Calculated properties

Sr2LuNbO6 (P21/c) by r2SCAN meta-GGA -> enthalpy of formation -3.4 eV/atom
Ca2YInSe4 (Cmmm) by r²SCAN+rVV10 -> enthalpy of formation -1.9 eV/atom
CaY2ZrO6 (Ibca) by r2SCAN meta-GGA -> enthalpy of formation -3.7 eV/atom
Ni7O8 (Pmmm) by r²SCAN+U -> enthalpy of formation -1.1 eV/atom
FeO(OH) (P212121) by r²SCAN+U -> enthalpy of formation -1.5 eV/atom [expt.: FeO(OH) (goethite, Pnma): formation enthalpy = -558.98 kJ/mol (298 K)]
LiZnPS4 (I-4) by r2SCAN meta-GGA -> enthalpy of formation -0.8 eV/atom
NpFeSi (Pnma) by r2SCAN meta-GGA -> enthalpy of formation -0.4 eV/atom
Ag2NiO2 (P-3m1) by DFT (PBEsol) -> enthalpy of formation -0.5 eV/atom
CaHfO3 (Cmcm) by r2SCAN meta-GGA -> enthalpy of formation -3.6 eV/atom [expt.: CaHfO3 (Pnma): formation enthalpy = -433 kcal/mol (298 K)]
SbBr2F (Cm) by r²SCAN+D4 -> enthalpy of formation -1.3 eV/atom
Ce3Np2O10 (R-3m) by r2SCAN meta-GGA -> enthalpy of formation -3.7 eV/atom
RbAuUSe3 (Cmcm) by r²SCAN+rVV10 -> enthalpy of formation -1.2 eV/atom